Relaxed structures from a DFT study of interstitial H in amorphous In-Si-Zn oxide (In:Si:Zn = 3:1:2)

They can include metastable forms and reference structures, such as a clean host or a free molecule. Learned potentials proposed many of the starting structures, and made any amorphous part.

A periodic cell (HIn30O85Si10Zn20, charge +1), relaxed in r2SCAN:
146
Lattice="12.1842 0 0 0 12.1842 0 0 0 12.1842" pbc="T T T"
O 11.127 2.344 0.021
O 4.402 10.46 0.078
Si 9.508 2.474 0.297
O 9.332 4.106 0.256
O 9.09 10.398 0.255
In 11.205 10.551 0.25
O 1.405 7.447 0.496
Si 2.895 10.883 0.575
O 2.966 0.326 0.69
In 7.922 5.721 0.677
In 1.929 3.81 0.776
O 9.113 7.633 0.846
O 3.797 2.893 0.884
O 5.923 6.591 0.941
O 0.166 0.032 1.041
Zn 4.814 4.68 1.025
In 11.43 7.374 0.994
O 0.215 4.869 1.164
O 3.759 8.023 1.325
In 5.973 11.291 1.319
O 3.047 5.515 1.504
O 9.013 1.928 1.747
Si 2.473 7.038 1.66
O 6.075 1.571 1.795
Si 5.277 7.749 1.885
O 6.207 9.082 1.856
In 8.371 9.319 1.902
O 11.625 9.304 1.908
O 2.421 10.374 2.071
Zn 11.851 1.579 2.284
O 1.537 2.515 2.53
In 3.312 1.267 2.554
O 5.624 4.095 2.741
O 8.17 5.302 2.734
O 7.636 11.277 2.748
Zn 9.12 0.33 2.897
In 0.54 10.886 2.872
Zn 11.834 4.774 2.998
O 11.136 6.6 2.957
O 4.755 11.659 3.001
Si 5.86 2.521 3.097
Zn 9.032 3.498 3.057
O 1.877 7.344 3.143
O 10.952 3.047 3.205
O 11.006 12.039 3.29
O 5.018 7.111 3.402
O 8.945 8.618 3.697
H 3.836 4.833 3.788
Zn 3.423 10.562 3.787
O 4.6 2.079 3.975
O 7.253 2.508 4.012
In 6.344 5.497 4.024
O 2.1 0.117 4.103
Zn 1.828 3.609 4.113
In 9.305 6.55 4.126
In 12.12 7.907 4.293
Zn 6.259 11.48 4.257
O 3.24 4.995 4.538
O 9.283 1.14 4.828
In 3.304 7.262 4.829
O 0.188 9.988 4.847
O 9.252 4.438 4.914
O 0.348 4.556 4.899
Zn 11.357 2.946 5.123
O 7.389 6.874 5.101
O 3.166 9.389 5.2
Si 7.837 1.647 5.307
In 7.89 9.057 5.41
In 10.833 11.674 5.374
Si 1.719 0.948 5.498
O 0.088 1.254 5.484
O 6.054 10.016 5.49
O 2.453 2.409 5.557
O 10.563 7.339 5.603
O 6.82 0.484 5.717
O 1.384 7.396 5.817
O 5.684 4.732 5.944
O 9.184 10.562 6.038
In 3.888 3.771 6.402
Si 9 4.056 6.44
Zn 0.948 5.609 6.455
O 8.015 2.721 6.555
O 4.486 7.393 6.748
In 1.302 9.375 6.659
O 1.911 0.089 6.849
In 4.581 9.515 6.871
O 10.443 3.43 6.978
In 6.559 6.426 7.01
O 8.466 5.268 7.328
Zn 10.106 7.932 7.337
O 7.861 8.172 7.345
O 2.616 5.117 7.491
O 11.057 11.888 7.505
Zn 6.459 11.951 7.541
Zn 9.166 11.41 7.73
Zn 0.273 0.981 7.867
O 11.844 5.459 7.892
O 11.826 8.961 7.915
O 5.718 1.488 8
O 2.833 9.828 7.975
O 3.528 2.722 8.319
Si 11.368 3.96 8.273
O 0.377 2.864 8.378
O 5.767 10.4 8.452
Zn 7.561 2.173 8.584
In 3.618 6.702 8.71
Zn 2.53 11.558 8.687
O 8.044 0.351 8.777
Zn 7.459 9.341 8.763
O 5.791 6.27 8.944
Si 4.53 1.662 9.046
O 9.887 7.199 9.119
In 11.432 10.513 9.278
O 7.406 3.791 9.441
In 2.096 3.922 9.378
In 8.783 5.375 9.429
O 1.768 7.544 9.376
O 9.209 10.165 9.362
O 0.827 12.059 9.478
O 10.383 3.996 9.568
In 11.996 6.919 9.609
O 3.795 0.378 9.693
In 5.634 4.512 10.179
O 3.666 5.098 10.234
O 4.336 8.264 10.281
O 0.725 5.051 10.39
O 5.077 2.372 10.45
Zn 5.301 10.173 10.482
Zn 6.083 7.446 10.662
O 7.077 9.125 10.666
In 8.556 11.748 10.796
O 10.748 11.928 10.838
O 7.793 6.453 10.897
In 9.22 8.308 10.936
O 11.359 9.052 10.936
In 2.431 8.44 11.093
O 1.713 2.503 11.157
In 0.301 0.924 11.252
O 8.591 1.732 11.367
O 10.843 6.482 11.416
Zn 3.463 1.63 11.53
In 11.334 4.456 11.568
O 1.849 10.338 11.649
O 6.595 12.071 11.655
In 6.581 2.028 12
O 6.397 4.143 12.14

A periodic cell (HIn30O85Si10Zn20, charge +1), relaxed in HSE06:
146
Lattice="12.1842 0 0 0 12.1842 0 0 0 12.1842" pbc="T T T"
O 4.424 10.458 0.101
Si 9.507 2.486 0.286
O 9.333 4.118 0.264
O 9.041 10.485 0.308
In 11.128 10.599 0.261
O 1.406 7.435 0.516
Si 2.911 10.866 0.582
O 2.97 0.307 0.703
In 7.922 5.724 0.675
In 1.941 3.763 0.8
O 9.11 7.661 0.818
O 3.802 2.868 0.887
O 5.932 6.595 0.933
O 0.138 0.042 1.029
Zn 4.814 4.665 1.032
In 11.421 7.434 0.987
O 0.24 4.814 1.154
O 3.759 8.001 1.333
In 5.983 11.305 1.325
O 3.044 5.495 1.5
O 9.052 1.929 1.74
Si 2.476 7.015 1.67
O 6.105 1.586 1.79
Si 5.28 7.739 1.886
O 6.198 9.075 1.858
In 8.344 9.318 1.891
O 11.603 9.34 1.881
O 2.407 10.37 2.074
Zn 11.857 1.575 2.322
O 1.556 2.494 2.549
In 3.321 1.248 2.559
O 5.644 4.103 2.746
O 8.179 5.319 2.729
O 7.62 11.274 2.757
Zn 9.112 0.325 2.887
O 11.143 6.625 2.939
In 0.527 10.871 2.855
Zn 11.838 4.791 2.982
O 4.757 11.658 2.998
Si 5.87 2.527 3.088
Zn 9.042 3.502 3.057
O 10.961 3.062 3.214
O 1.888 7.322 3.152
O 11.017 12.032 3.301
O 5.027 7.096 3.4
O 8.893 8.609 3.683
H 3.855 4.847 3.807
Zn 3.408 10.572 3.789
O 4.605 2.083 3.948
O 7.257 2.513 4.01
In 6.354 5.497 4.032
O 2.119 0.118 4.123
Zn 1.858 3.607 4.12
In 9.302 6.567 4.118
In 12.134 7.885 4.306
Zn 6.256 11.475 4.266
O 3.256 5.008 4.549
O 9.272 1.126 4.815
In 3.313 7.266 4.829
O 0.204 9.966 4.832
O 9.256 4.455 4.915
O 0.375 4.569 4.877
Zn 11.38 2.974 5.129
O 7.39 6.865 5.11
O 3.191 9.373 5.193
Si 7.838 1.647 5.299
In 7.894 9.059 5.417
In 10.835 11.677 5.372
Si 1.73 0.962 5.502
O 0.103 1.268 5.467
O 6.07 10.026 5.526
O 2.479 2.415 5.564
O 10.557 7.356 5.585
O 6.816 0.498 5.718
O 1.393 7.398 5.817
O 5.677 4.743 5.948
O 9.193 10.56 6.032
In 3.889 3.793 6.417
Si 9.006 4.062 6.434
O 8.03 2.722 6.542
Zn 0.965 5.603 6.452
In 1.293 9.364 6.656
O 4.483 7.392 6.765
O 1.908 0.128 6.865
In 4.578 9.504 6.871
O 10.448 3.445 6.978
In 6.558 6.427 7.012
O 8.458 5.262 7.326
Zn 10.12 7.932 7.339
O 7.865 8.166 7.341
O 2.621 5.121 7.501
Zn 6.442 11.944 7.545
O 11.066 11.887 7.486
Zn 9.184 11.421 7.729
Zn 0.273 0.981 7.868
O 11.841 5.464 7.872
O 11.831 8.982 7.923
O 2.821 9.844 7.94
O 5.696 1.475 8.002
O 3.542 2.747 8.325
Si 11.371 3.971 8.28
O 0.37 2.868 8.379
O 5.754 10.382 8.454
Zn 7.541 2.171 8.553
In 3.619 6.694 8.723
Zn 2.505 11.557 8.693
O 8.03 0.347 8.765
Zn 7.457 9.346 8.754
O 5.791 6.258 8.945
Si 4.519 1.668 9.049
O 9.906 7.178 9.124
In 11.414 10.514 9.293
O 7.39 3.788 9.421
In 2.098 3.912 9.383
In 8.772 5.358 9.415
O 1.767 7.528 9.405
O 9.198 10.176 9.362
O 0.797 12.049 9.494
O 10.378 4.015 9.563
In 12.006 6.88 9.599
O 3.758 0.403 9.69
In 5.626 4.493 10.165
O 3.668 5.087 10.216
O 0.69 5.017 10.339
O 4.33 8.235 10.299
O 5.075 2.365 10.45
Zn 5.301 10.115 10.495
Zn 6.095 7.418 10.665
O 7.093 9.09 10.659
In 8.537 11.766 10.791
O 10.717 11.946 10.827
O 7.822 6.431 10.895
In 9.224 8.284 10.913
O 11.298 9.095 10.97
In 2.436 8.409 11.119
In 0.273 0.933 11.248
O 1.706 2.494 11.166
O 8.57 1.752 11.372
O 10.894 6.498 11.431
Zn 3.449 1.603 11.527
In 11.338 4.469 11.579
O 1.897 10.31 11.642
O 6.595 12.088 11.668
In 6.573 2.036 11.997
O 6.384 4.148 12.122
O 11.113 2.362 12.154

A periodic cell (HIn30O85Si10Zn20, charge +1), relaxed in r2SCAN:
146
Lattice="12.1842 0 0 0 12.1842 0 0 0 12.1842" pbc="T T T"
O 9.281 3.986 0.108
Si 9.539 2.376 0.246
In 11.184 10.514 0.222
O 9.08 10.57 0.35
O 1.347 7.41 0.468
Si 2.853 10.873 0.49
O 2.905 0.324 0.552
In 7.893 5.659 0.659
In 1.893 3.812 0.792
O 9.101 7.646 0.797
O 0.173 0.009 1.034
O 3.783 2.875 0.959
O 5.887 6.53 0.992
In 11.383 7.315 1.006
Zn 4.806 4.683 1.082
O 0.159 4.843 1.17
O 3.706 7.994 1.227
In 5.961 11.229 1.23
O 3.007 5.494 1.502
Si 2.421 7.02 1.632
O 6.137 1.557 1.69
O 9.114 1.86 1.726
O 6.159 9.072 1.736
Si 5.222 7.743 1.841
In 8.331 9.297 1.838
O 11.582 9.271 1.892
O 2.425 10.39 2.01
Zn 11.871 1.547 2.299
In 3.244 1.202 2.425
O 1.595 2.566 2.589
O 8.344 5.172 2.581
O 7.596 11.251 2.702
Zn 9.145 0.237 2.826
O 5.73 4.068 2.751
In 0.535 10.817 2.831
O 4.742 11.628 2.904
Si 6.016 2.507 2.982
Zn 9.121 3.458 3.009
Zn 11.845 4.778 3.031
O 11.068 6.567 2.971
O 1.805 7.331 3.101
O 11.024 3.013 3.229
O 11.052 12.019 3.284
O 4.897 7.243 3.38
O 8.783 8.514 3.634
Zn 3.443 10.51 3.736
O 4.732 1.9 3.829
O 7.33 2.423 3.953
Zn 2.131 3.841 4.027
O 2.173 0.105 4.053
In 9.106 6.441 4.058
Zn 6.258 11.409 4.193
In 5.683 5.449 4.269
In 11.941 7.901 4.31
H 4.168 2.168 4.609
O 3.489 5.085 4.702
O 9.303 1.023 4.79
In 3.166 7.242 4.799
O 0.159 9.968 4.819
O 9.296 4.393 4.892
O 0.521 4.545 4.865
O 7.178 6.698 5.038
Zn 11.508 2.978 5.115
O 3.129 9.369 5.168
Si 7.878 1.569 5.261
In 10.84 11.643 5.342
Si 1.858 0.967 5.443
O 2.794 2.354 5.384
In 7.869 8.982 5.395
O 0.25 1.32 5.498
O 6.046 9.997 5.481
O 6.79 0.461 5.645
O 10.347 7.337 5.557
O 1.251 7.392 5.784
O 9.177 10.511 5.98
O 5.725 4.531 6.206
Si 9.035 3.996 6.404
O 8.071 2.639 6.508
Zn 0.927 5.609 6.47
In 3.812 3.897 6.592
In 1.276 9.346 6.628
O 4.445 7.336 6.745
O 2.065 0.137 6.805
In 4.572 9.445 6.842
O 10.494 3.383 6.932
In 6.594 6.354 7.04
O 8.479 5.161 7.345
Zn 10.073 7.887 7.336
O 7.826 8.128 7.321
O 11.088 11.89 7.432
Zn 6.451 11.936 7.456
O 2.511 5.137 7.627
Zn 9.173 11.397 7.659
Zn 0.32 0.98 7.783
O 5.689 1.493 7.933
O 11.818 5.436 7.89
O 11.788 8.948 7.861
O 2.818 9.779 7.93
Si 11.373 3.922 8.25
O 3.415 2.605 8.356
O 0.402 2.851 8.364
O 5.776 10.401 8.419
Zn 7.532 2.152 8.486
Zn 2.53 11.52 8.614
O 8.02 0.323 8.707
In 3.606 6.713 8.75
Zn 7.449 9.326 8.744
O 5.8 6.247 8.946
Si 4.516 1.596 9.003
O 9.867 7.111 9.094
In 11.44 10.489 9.235
O 9.237 10.166 9.252
In 2.066 3.895 9.445
O 1.72 7.545 9.39
O 0.859 12.065 9.412
O 7.391 3.672 9.523
O 10.386 3.921 9.539
In 8.77 5.27 9.453
O 3.947 0.189 9.598
In 11.979 6.88 9.63
In 5.646 4.537 10.196
O 3.665 5.043 10.244
O 4.301 8.162 10.237
Zn 5.244 10.783 10.344
O 5.026 2.312 10.42
O 0.702 5.034 10.436
Zn 6.08 7.552 10.611
O 7.235 9.1 10.656
In 8.569 11.654 10.727
O 10.792 11.873 10.788
O 7.725 6.361 10.884
In 9.216 8.188 10.884
O 11.288 9.013 10.902
In 2.457 8.402 11.107
In 0.34 0.867 11.229
O 1.723 2.49 11.178
O 8.611 1.576 11.361
O 10.787 6.431 11.412
O 6.513 12.012 11.504
Zn 3.503 1.736 11.555
In 11.295 4.408 11.564
O 1.783 10.299 11.608
In 6.625 2.016 11.87
O 11.158 2.286 12.146
O 6.34 4.089 12.145
O 4.354 10.47 12.151

A periodic cell (HIn30O85Si10Zn20, charge +1), relaxed in HSE06:
146
Lattice="12.1842 0 0 0 12.1842 0 0 0 12.1842" pbc="T T T"
O 9.283 3.983 0.101
Si 9.542 2.375 0.227
In 11.127 10.536 0.196
O 9.044 10.605 0.362
O 1.353 7.404 0.486
Si 2.857 10.867 0.502
O 2.901 0.315 0.573
In 7.89 5.648 0.66
In 1.899 3.778 0.823
O 9.107 7.649 0.794
O 0.142 0.003 1.014
O 3.786 2.86 0.978
O 5.899 6.512 1.024
In 11.382 7.339 1.018
Zn 4.812 4.674 1.101
O 0.172 4.8 1.163
O 3.715 7.975 1.24
In 5.964 11.211 1.236
O 3.002 5.479 1.501
Si 2.429 7.005 1.642
O 6.161 1.576 1.69
O 9.157 1.853 1.711
O 6.16 9.057 1.728
In 8.323 9.285 1.824
O 11.546 9.292 1.838
Si 5.228 7.729 1.855
O 2.407 10.394 2.018
Zn 11.88 1.532 2.334
In 3.257 1.189 2.437
O 1.615 2.549 2.608
O 8.399 5.178 2.559
O 7.587 11.238 2.698
Zn 9.136 0.231 2.811
O 5.747 4.077 2.774
In 0.503 10.778 2.792
O 4.745 11.623 2.898
Si 6.03 2.515 2.981
Zn 9.138 3.454 3.004
Zn 11.842 4.785 3.022
O 11.084 6.588 2.971
O 1.819 7.318 3.108
O 11.036 3.016 3.238
O 11.065 12.004 3.29
O 4.902 7.242 3.394
O 8.723 8.5 3.627
O 4.748 1.903 3.821
Zn 3.417 10.535 3.751
O 7.346 2.425 3.943
Zn 2.145 3.84 4.047
O 2.221 0.12 4.082
In 9.09 6.447 4.055
Zn 6.256 11.405 4.197
In 5.663 5.447 4.294
In 11.944 7.868 4.35
H 4.197 2.17 4.605
O 3.494 5.107 4.722
O 9.299 1.005 4.774
In 3.171 7.253 4.799
O 0.167 9.939 4.789
O 9.306 4.408 4.893
O 0.535 4.562 4.855
O 7.168 6.671 5.045
Zn 11.526 2.997 5.122
Si 7.887 1.568 5.248
O 3.143 9.361 5.174
In 10.839 11.618 5.327
O 2.828 2.374 5.392
In 7.868 8.991 5.401
Si 1.884 0.992 5.45
O 0.283 1.345 5.483
O 10.324 7.348 5.548
O 6.054 10.012 5.519
O 6.791 0.476 5.638
O 1.262 7.391 5.791
O 9.173 10.517 5.969
O 5.707 4.54 6.227
Si 9.042 4.003 6.397
O 8.087 2.641 6.49
Zn 0.949 5.6 6.475
In 3.813 3.902 6.61
In 1.28 9.338 6.62
O 2.076 0.189 6.824
O 4.442 7.343 6.774
O 10.496 3.397 6.934
In 4.571 9.439 6.854
In 6.591 6.357 7.045
O 8.469 5.154 7.342
Zn 10.077 7.895 7.341
O 7.821 8.129 7.312
Zn 6.433 11.94 7.449
O 11.096 11.902 7.393
O 2.518 5.132 7.64
Zn 9.186 11.442 7.641
Zn 0.322 0.99 7.766
O 11.787 8.987 7.833
O 5.66 1.49 7.932
O 11.819 5.439 7.877
O 2.808 9.801 7.904
Si 11.372 3.934 8.257
O 3.412 2.616 8.371
O 0.391 2.857 8.371
O 5.766 10.403 8.434
Zn 7.505 2.163 8.452
Zn 2.503 11.528 8.615
O 7.998 0.334 8.691
Zn 7.461 9.347 8.736
In 3.604 6.697 8.766
Si 4.503 1.603 9.011
O 5.809 6.236 8.951
O 9.885 7.091 9.098
O 9.229 10.211 9.218
In 11.416 10.495 9.223
In 8.755 5.255 9.439
O 1.709 7.534 9.408
O 0.828 12.062 9.416
O 7.372 3.672 9.507
In 2.062 3.885 9.456
O 10.378 3.942 9.534
O 3.925 0.2 9.6
In 11.985 6.846 9.628
In 5.645 4.531 10.196
O 3.67 5.019 10.225
O 4.28 8.101 10.262
Zn 5.221 10.869 10.342
O 5.024 2.297 10.431
O 0.67 5.007 10.4
Zn 6.093 7.556 10.585
O 7.298 9.047 10.639
In 8.561 11.662 10.712
O 10.767 11.887 10.77
O 7.747 6.327 10.891
In 9.233 8.142 10.884
O 11.247 9.046 10.885
In 2.45 8.383 11.119
In 0.317 0.871 11.221
O 1.718 2.485 11.195
O 8.59 1.578 11.364
O 10.83 6.448 11.432
O 6.511 12.009 11.513
Zn 3.491 1.73 11.57
In 11.293 4.415 11.572
O 1.813 10.28 11.609
In 6.621 2.017 11.875
O 11.147 2.295 12.089
O 6.33 4.084 12.138
O 4.361 10.482 12.165

A periodic cell (HIn30O85Si10Zn20, charge -1), relaxed in r2SCAN:
146
Lattice="12.1842 0 0 0 12.1842 0 0 0 12.1842" pbc="T T T"
O 9.326 4.052 0.064
O 4.411 10.502 0.144
Si 9.549 2.438 0.183
O 9.105 10.324 0.166
In 11.209 10.533 0.18
O 1.358 7.438 0.497
Si 2.906 10.909 0.627
O 2.977 0.353 0.748
In 7.932 5.659 0.66
O 3.837 2.917 0.849
In 1.95 3.813 0.766
O 5.885 6.606 0.82
O 9.124 7.623 0.825
O 0.174 0.04 1.003
Zn 4.836 4.688 1.006
In 11.39 7.34 1.024
O 0.21 4.841 1.146
O 3.723 8.037 1.209
In 6.018 11.332 1.359
O 3.044 5.526 1.481
Si 2.459 7.048 1.639
O 6.136 1.589 1.737
O 9.12 1.923 1.661
O 6.226 9.083 1.651
Si 5.256 7.784 1.774
In 8.391 9.302 1.897
O 11.595 9.318 1.852
O 2.448 10.386 2.125
Zn 11.961 1.575 2.295
In 3.388 1.32 2.589
O 1.642 2.597 2.569
O 5.891 4.184 2.623
O 8.455 5.232 2.568
O 7.75 11.298 2.617
Zn 9.2 0.343 2.814
In 0.537 10.833 2.837
Si 5.989 2.601 3.006
Zn 9.14 3.486 2.993
Zn 11.885 4.788 3.006
O 11.137 6.585 2.973
O 1.864 7.366 3.113
O 4.803 11.692 3.064
O 11.054 3.023 3.193
O 4.953 7.246 3.303
O 11.084 12.053 3.275
O 8.994 8.549 3.686
O 4.696 2.259 3.885
O 7.383 2.541 3.906
Zn 3.435 10.637 3.876
Zn 2.162 3.846 4.037
H 6.531 9.604 3.991
O 2.156 0.161 4.117
In 9.143 6.476 4.093
In 5.686 5.444 4.233
Zn 6.31 11.317 4.334
In 11.94 7.902 4.356
O 3.504 5.153 4.675
O 9.342 1.114 4.757
O 0.52 4.577 4.845
In 3.212 7.304 4.81
O 0.15 9.979 4.827
O 9.354 4.409 4.884
O 7.171 6.728 5.008
Zn 11.51 3.005 5.096
Si 7.895 1.653 5.203
In 7.717 9.077 5.309
O 3.17 9.413 5.262
In 10.803 11.679 5.338
Si 1.774 1.014 5.494
O 0.133 1.278 5.513
O 2.513 2.469 5.506
O 6.834 0.549 5.567
O 10.433 7.22 5.618
O 1.292 7.424 5.799
O 9.17 10.49 5.949
O 6.026 10.404 6.14
O 5.73 4.586 6.195
Si 9.057 4.038 6.397
O 8.08 2.694 6.486
In 3.834 3.836 6.482
Zn 0.976 5.617 6.454
In 1.244 9.376 6.644
O 4.452 7.382 6.803
O 1.977 0.165 6.853
O 10.503 3.415 6.946
In 6.585 6.391 7.028
In 4.482 9.476 7.088
O 8.511 5.239 7.299
Zn 9.979 7.922 7.31
O 7.815 8.182 7.26
Zn 6.367 11.804 7.474
O 11.008 11.884 7.455
O 2.565 5.139 7.592
Zn 9.083 11.334 7.633
Zn 0.238 0.987 7.797
O 11.849 5.464 7.872
O 11.751 8.936 7.862
O 5.639 1.348 7.956
O 2.68 9.835 8.046
Si 11.396 3.96 8.249
O 3.528 2.725 8.343
Zn 7.481 2.103 8.427
O 0.4 2.86 8.37
O 7.986 0.286 8.692
O 5.649 10.334 8.734
Zn 2.497 11.599 8.687
In 3.625 6.683 8.787
Zn 7.35 9.284 8.757
Si 4.508 1.626 9.037
O 5.812 6.266 8.972
O 9.841 7.167 9.103
In 11.373 10.51 9.21
O 9.159 10.123 9.284
O 7.399 3.706 9.354
In 2.097 3.908 9.417
In 8.777 5.302 9.419
O 1.753 7.548 9.392
O 0.77 12.068 9.425
O 10.405 3.976 9.533
In 11.968 6.956 9.576
O 3.704 0.417 9.744
In 5.663 4.477 10.137
O 3.691 5.052 10.272
O 5.115 2.334 10.412
O 0.726 5.072 10.372
O 4.305 8.181 10.361
Zn 5.33 10.136 10.629
O 7.113 9.011 10.687
In 8.529 11.688 10.726
Zn 6.058 7.377 10.81
O 11.387 9.053 10.842
O 10.728 11.908 10.791
O 7.801 6.363 10.891
In 9.202 8.271 10.927
In 2.391 8.453 11.116
In 0.301 0.91 11.205
O 1.728 2.494 11.161
O 8.614 1.656 11.296
O 10.854 6.5 11.4
Zn 3.48 1.621 11.54
In 11.344 4.471 11.539
O 6.597 12.034 11.637
O 1.859 10.365 11.699
In 6.622 2.002 11.927
O 11.164 2.34 12.086
O 6.412 4.11 12.087

A periodic cell (HIn30O85Si10Zn20, charge -1), relaxed in HSE06:
146
Lattice="12.1842 0 0 0 12.1842 0 0 0 12.1842" pbc="T T T"
O 9.334 4.053 0.069
Si 9.554 2.441 0.168
O 9.066 10.353 0.172
O 4.426 10.499 0.157
In 11.149 10.563 0.164
O 1.362 7.422 0.513
Si 2.919 10.895 0.635
In 7.937 5.654 0.655
O 2.983 0.336 0.765
In 1.963 3.769 0.796
O 5.899 6.604 0.818
O 9.127 7.641 0.805
O 3.844 2.894 0.859
O 0.146 0.036 0.983
Zn 4.844 4.671 1.017
In 11.38 7.375 1.029
O 0.234 4.787 1.14
O 3.727 8.015 1.211
In 6.028 11.327 1.358
O 3.047 5.505 1.474
O 9.167 1.913 1.649
Si 2.469 7.023 1.645
O 6.169 1.606 1.737
O 6.223 9.07 1.664
Si 5.26 7.769 1.779
O 11.572 9.342 1.807
In 8.374 9.293 1.888
O 2.433 10.386 2.13
Zn 11.972 1.564 2.332
O 8.499 5.24 2.544
In 3.405 1.3 2.599
O 1.664 2.572 2.59
O 5.904 4.193 2.64
O 7.746 11.285 2.619
Zn 9.194 0.339 2.81
In 0.515 10.801 2.807
Si 6.005 2.607 3.004
Zn 9.158 3.485 2.987
Zn 11.89 4.801 2.997
O 11.155 6.608 2.965
O 1.881 7.342 3.114
O 4.811 11.682 3.051
O 11.067 3.034 3.202
O 4.95 7.226 3.299
O 11.102 12.043 3.281
O 8.969 8.533 3.668
O 4.711 2.254 3.868
O 7.399 2.546 3.901
Zn 3.424 10.645 3.879
H 6.54 9.579 4.014
Zn 2.178 3.838 4.056
In 9.12 6.478 4.09
O 2.202 0.171 4.15
In 5.669 5.434 4.253
Zn 6.306 11.339 4.34
In 11.927 7.883 4.385
O 9.348 1.111 4.745
O 3.509 5.167 4.697
O 0.537 4.588 4.837
In 3.208 7.304 4.802
O 0.155 9.956 4.805
O 9.358 4.426 4.886
O 7.159 6.7 5.009
Zn 11.527 3.022 5.103
Si 7.911 1.662 5.197
In 7.734 9.099 5.305
O 3.176 9.391 5.252
In 10.813 11.683 5.332
Si 1.795 1.032 5.506
O 0.157 1.29 5.495
O 2.539 2.483 5.524
O 6.852 0.566 5.571
O 10.402 7.234 5.609
O 1.289 7.423 5.794
O 9.174 10.511 5.935
O 5.995 10.434 6.14
O 5.712 4.596 6.215
Si 9.067 4.053 6.395
O 8.1 2.704 6.476
In 3.83 3.853 6.511
Zn 0.99 5.612 6.458
In 1.241 9.363 6.634
O 4.447 7.388 6.832
O 1.978 0.212 6.879
O 10.509 3.438 6.949
In 6.577 6.398 7.027
In 4.478 9.473 7.074
O 7.804 8.188 7.238
O 8.503 5.243 7.3
Zn 9.983 7.922 7.32
O 11.014 11.897 7.436
Zn 6.336 11.812 7.485
O 2.567 5.146 7.609
Zn 9.094 11.366 7.625
Zn 0.244 0.995 7.797
O 11.751 8.969 7.848
O 11.845 5.478 7.86
O 5.612 1.355 7.956
O 2.674 9.848 8.006
Si 11.397 3.979 8.26
Zn 7.458 2.112 8.397
O 3.528 2.745 8.364
O 0.391 2.871 8.377
O 7.962 0.291 8.681
Zn 7.35 9.293 8.745
O 5.635 10.311 8.73
Zn 2.475 11.595 8.695
In 3.626 6.683 8.799
Si 4.493 1.632 9.046
O 5.816 6.256 8.977
O 9.853 7.16 9.115
In 11.353 10.516 9.206
O 7.383 3.711 9.339
O 9.144 10.145 9.267
In 2.096 3.906 9.431
In 8.764 5.295 9.408
O 1.748 7.543 9.422
O 0.746 12.061 9.438
O 10.396 4.002 9.53
In 11.972 6.929 9.582
O 3.684 0.427 9.742
In 5.654 4.46 10.128
O 0.688 5.047 10.327
O 3.694 5.05 10.258
O 5.113 2.325 10.418
O 4.298 8.161 10.379
Zn 5.311 10.068 10.625
O 7.123 8.982 10.671
In 8.509 11.702 10.713
Zn 6.072 7.35 10.809
O 11.336 9.084 10.841
O 10.698 11.922 10.773
O 7.829 6.348 10.894
In 9.203 8.267 10.919
In 2.395 8.426 11.144
In 0.281 0.915 11.2
O 1.725 2.488 11.175
O 8.597 1.67 11.298
O 10.897 6.511 11.42
Zn 3.469 1.599 11.545
In 11.347 4.48 11.551
O 1.898 10.339 11.698
O 6.606 12.05 11.656
In 6.619 2.007 11.93
O 11.155 2.351 12.03
O 6.405 4.112 12.074
